Simulation summary

Formula  Case  Method  Remark  Adsorption energy per O atom as peroxide, relative to the bare film and O$_2$ (negative if favorable) [eV]
Pca2_1 Hf$_{0.5}$Zr$_{0.5}$O$_2$ (100) slab in vacuum (6 cation layers)  polar axis c, Hf and Zr in alternate planes, with 1 × (O added as a peroxide) on each face per 26 Å² cell  PBEsol on r2SCAN+rVV10 geometries  not checked against measurements; the bare film is only metastable  -0.081